Calculated properties

Ru$_{2}$MoTi$_{3}$ in P4/mmm was studied in TM, where its ΔE$_{f}$ equals -0.52 eV atom⁻¹.
Y2Zr2PbSb in Imma was studied in optB88-vdW (remark: doubtful: it includes the strain energy of another functional's geometry), where its ΔE$_{f}$ equals -0.64 eV atom⁻¹.